Simulation summary

r2SCAN meta-GGA gives the (110) face of Mg2Rh3Al (space group Cmmm) a WF of 4.01 eV. r2SCAN meta-GGA predicts that Tl2ZnSiTe4 (space group I-42m) has an E_form of -0.36 eV atom⁻¹. r²SCAN+rVV10 gives the (11-26) face of CuGeAsTe (space group R3m) an E_surf of 0.55 J/m². r2SCAN meta-GGA predicts that Mo12CrSi23 (space group P1) has a total magnetic moment per atom of 0.08 Bohr magnetons per atom. r2SCAN meta-GGA predicts that CoAl6Si2 (space group P-62m) has a total magnetic moment per atom of 0.00 Bohr magnetons per atom. r2SCAN meta-GGA predicts that NaGdO2 (space group I41/amd) has an elongation of the equilibrium crystal shape of 1, a Wulff shape flatness of 1.016, a fraction of the Wulff shape covered by the predominant {hkl} family of 54 %, a ⟨γ⟩_Wulff of 0.80 J/m², an E_form (5 nm NP) of -2.856 eV atom⁻¹ and an equilibrium morphology sphericity of 0.88. r²SCAN+U predicts that BiNiO3 (space group P-1) has a modulus of elasticity in shear of 66 GPa and an E-modulus of 170 GPa. HSE06 (on a learned potential's structures, which DFT didn't relax again where its forces were small, with any size correction from that potential's own relaxations, and in HSE06's lattice) predicts that Mn2TiO4 (space group P4322) has a HSE06-calculated migration energy Em of Cu_i along the easiest route of 0.195 eV. BEEF-vdW, on RPBE's structures predicts that the (12-32) face of Au6Zn8Sn (space group R-3) (slab: large) has a Cl adsorption energy (BEEF-vdW) of -1.02 eV, a ΔE_OH* (BEEF-vdW) of -0.22 eV and a ΔE_Cl* − ΔE_OH* (BEEF-vdW) of -0.80 eV. r²SCAN+U gives Sr12Co6GeSi11O42 (space group P1) an E_form of -2.97 eV atom⁻¹. r²SCAN+rVV10 predicts that InSe (space group R-3m) has a mass per unit volume of 5.44 g/cm³, a decomposition energy ΔEd (compound minus competing phases) of -38 meV atom⁻¹ and an energy of cohesion of 3.32 eV atom⁻¹. As measured, InSe (rhombohedral, R3m) has a density of 5.59 g/cm³. HSE06 hybrid DFT predicts that wurtzite-derived Mg2SbN3 (space group Cmc21) has a computed min. direct gap of 2.73 eV and a computed Eg^SOC of 2.73 eV. r²SCAN+rVV10 gives GdV2O4 (space group Pnma) a modulus of elasticity in shear of 95 GPa and an E-modulus of 245 GPa. r2SCAN meta-GGA gives the (100) face of Sc3ZrN3 (space group I-43m) (remark: on (100), with the saddle 0.05 eV below the gas) a H2 dissociation barrier starting from the gas-phase molecule at the r2SCAN level of 0 eV. r2SCAN meta-GGA gives ScNi2As2 (space group P4/nmm) an atomic volume of 15.0 Å³ per atom. r2SCAN meta-GGA predicts that HoGa6 (space group P4/nbm) has an E_form of -0.33 eV atom⁻¹.